{"compound": "cadmium niobium oxide Cd₃Nb₆O₁₁", "space_group": "P3̄m1, no. 164", "method": "r²SCAN+rVV10", "largest acousto-optic figure of merit for longitudinal sound [10⁻¹⁵ s³/kg]": 133.77, "largest Brillouin figure n⁷p²/ρv [10⁻⁹ m² s/kg]": 3325, "change of the mean refractive index with pressure [10⁻³ per GPa]": -10.34, "largest stress-optic coefficient [per TPa]": 19.69}
{"compound": "Zn₃TeSe₂", "space_group": "Cc, no. 9", "method": "r²SCAN+rVV10", "largest acousto-optic figure of merit for longitudinal sound [10⁻¹⁵ s³/kg]": 7.13, "largest Brillouin figure n⁷p²/ρv [10⁻⁹ m² s/kg]": 24.3, "change of the mean refractive index with pressure [10⁻³ per GPa]": -3.04, "largest stress-optic coefficient [per TPa]": 25}
{"compound": "Ga2SiTe", "space_group": "I-42d", "method": "r²SCAN+rVV10", "largest acousto-optic figure of merit for longitudinal sound [10⁻¹⁵ s³/kg]": 39.40, "largest Brillouin figure n⁷p²/ρv [10⁻⁹ m² s/kg]": 184, "change of the mean refractive index with pressure [10⁻³ per GPa]": -15.98, "largest stress-optic coefficient [per TPa]": 33.61}
{"compound": "AgAsO₄", "space_group": "C2/c, no. 15", "method": "r²SCAN+rVV10", "largest acousto-optic figure of merit for longitudinal sound [10⁻¹⁵ s³/kg]": 45.70, "largest Brillouin figure n⁷p²/ρv [10⁻⁹ m² s/kg]": 907, "change of the mean refractive index with pressure [10⁻³ per GPa]": 19.11, "largest stress-optic coefficient [per TPa]": 133.97}
{"compound": "pyrite-type CdS2", "space_group": "Pa-3", "method": "r²SCAN+rVV10", "largest acousto-optic figure of merit for longitudinal sound [10⁻¹⁵ s³/kg]": 4.12, "largest Brillouin figure n⁷p²/ρv [10⁻⁹ m² s/kg]": 174, "change of the mean refractive index with pressure [10⁻³ per GPa]": 4.40, "largest stress-optic coefficient [per TPa]": 13.23}
{"compound": "tetragonal zircon BiVO4", "space_group": "I41/amd", "method": "r²SCAN+rVV10", "largest acousto-optic figure of merit for longitudinal sound [10⁻¹⁵ s³/kg]": 9.03, "largest Brillouin figure n⁷p²/ρv [10⁻⁹ m² s/kg]": 448, "change of the mean refractive index with pressure [10⁻³ per GPa]": 5.35, "largest stress-optic coefficient [per TPa]": 42.42}
{"compound": "CsSmTe2", "space_group": "P63/mmc", "method": "r²SCAN+rVV10", "largest acousto-optic figure of merit for longitudinal sound [10⁻¹⁵ s³/kg]": 38.09, "largest Brillouin figure n⁷p²/ρv [10⁻⁹ m² s/kg]": 756, "change of the mean refractive index with pressure [10⁻³ per GPa]": 32.12, "largest stress-optic coefficient [per TPa]": 5.98}
{"compound": "indium tungsten oxide In₆WO₁₂", "space_group": "R3̄, no. 148", "method": "r²SCAN+rVV10", "largest acousto-optic figure of merit for longitudinal sound [10⁻¹⁵ s³/kg]": 1.15, "largest Brillouin figure n⁷p²/ρv [10⁻⁹ m² s/kg]": 71.7, "change of the mean refractive index with pressure [10⁻³ per GPa]": -2.47, "largest stress-optic coefficient [per TPa]": 5.90}
{"compound": "InAl2P3", "space_group": "Cc", "method": "r²SCAN+rVV10", "largest acousto-optic figure of merit for longitudinal sound [10⁻¹⁵ s³/kg]": 6.38, "largest Brillouin figure n⁷p²/ρv [10⁻⁹ m² s/kg]": 10.5, "change of the mean refractive index with pressure [10⁻³ per GPa]": -4.68, "largest stress-optic coefficient [per TPa]": 17.93}
{"compound": "BaZnAsF", "space_group": "P4/nmm, no. 129", "method": "r²SCAN+rVV10", "largest acousto-optic figure of merit for longitudinal sound [10⁻¹⁵ s³/kg]": 22.02, "largest Brillouin figure n⁷p²/ρv [10⁻⁹ m² s/kg]": 161, "change of the mean refractive index with pressure [10⁻³ per GPa]": -1.01, "largest stress-optic coefficient [per TPa]": 24.47}
{"compound": "orthorhombic Ca₂Ge", "method": "r²SCAN+rVV10", "largest acousto-optic figure of merit for longitudinal sound [10⁻¹⁵ s³/kg]": 58.29, "largest Brillouin figure n⁷p²/ρv [10⁻⁹ m² s/kg]": 2765, "change of the mean refractive index with pressure [10⁻³ per GPa]": -12.43, "largest stress-optic coefficient [per TPa]": 16.5}
{"compound": "K2Se5", "space_group": "P212121", "method": "r²SCAN+rVV10", "largest acousto-optic figure of merit for longitudinal sound [10⁻¹⁵ s³/kg]": 969.60, "largest Brillouin figure n⁷p²/ρv [10⁻⁹ m² s/kg]": 8598.7, "change of the mean refractive index with pressure [10⁻³ per GPa]": 152.10, "largest stress-optic coefficient [per TPa]": 170.4}
{"compound": "wurtzite-kesterite Cu₂ZnSiS₄", "method": "r²SCAN+rVV10", "largest acousto-optic figure of merit for longitudinal sound [10⁻¹⁵ s³/kg]": 3.92, "largest Brillouin figure n⁷p²/ρv [10⁻⁹ m² s/kg]": 346.6, "change of the mean refractive index with pressure [10⁻³ per GPa]": 3.44, "largest stress-optic coefficient [per TPa]": 19.7}
{"compound": "BaCu2O2", "space_group": "I41/amd", "method": "r²SCAN+rVV10", "largest acousto-optic figure of merit for longitudinal sound [10⁻¹⁵ s³/kg]": 13.66, "largest Brillouin figure n⁷p²/ρv [10⁻⁹ m² s/kg]": 443, "change of the mean refractive index with pressure [10⁻³ per GPa]": 9.26, "largest stress-optic coefficient [per TPa]": 12.9}
{"compound": "thallium bismuth oxide TlBi₂₅O₃₉", "space_group": "P1, no. 1", "method": "r²SCAN+rVV10", "largest acousto-optic figure of merit for longitudinal sound [10⁻¹⁵ s³/kg]": 14.21, "largest Brillouin figure n⁷p²/ρv [10⁻⁹ m² s/kg]": 358, "change of the mean refractive index with pressure [10⁻³ per GPa]": 16.27, "largest stress-optic coefficient [per TPa]": 2.50}
{"compound": "zinc-blende BePo", "space_group": "F4̄3m, no. 216", "method": "r²SCAN+rVV10", "largest acousto-optic figure of merit for longitudinal sound [10⁻¹⁵ s³/kg]": 7.04, "largest Brillouin figure n⁷p²/ρv [10⁻⁹ m² s/kg]": 76.2, "largest stress-optic coefficient [per TPa]": 19.9}
{"compound": "zircon-type ZrSiO₄", "method": "r²SCAN+rVV10", "largest acousto-optic figure of merit for longitudinal sound [10⁻¹⁵ s³/kg]": 0.39, "largest Brillouin figure n⁷p²/ρv [10⁻⁹ m² s/kg]": 49.0, "change of the mean refractive index with pressure [10⁻³ per GPa]": -0.61, "largest stress-optic coefficient [per TPa]": 8.43}